Co3CuO4 in C2/m was studied in r²SCAN+U, where its μ_0M_s equals 0.30 T and its energy of the lowest non-ferromagnetic order relative to the ferromagnetic state equals -30 meV per magnetic atom.
In experiments on Fe3O4 (spinel, Fd-3m), the saturation magnetisation is 0.599 T (300 K). Fe3O4 in Imma was studied in r²SCAN+U, where its μ_0M_s equals 0.62 T.
Within r²SCAN+rVV10, Ca4Na in P63/mmc is found to have a μ_0M_s of 0.00 T.